Computed values

crystal; method; thermodynamic trap depth for the first electron [eV]; U_eff [eV]; binding energy (BE) [eV]
O3c vacancy with Ti and Sc neighbors in HfO2 under Δμ(O) = −2 eV; r2SCAN (Freysoldt); 1.61; 0.454; 1.36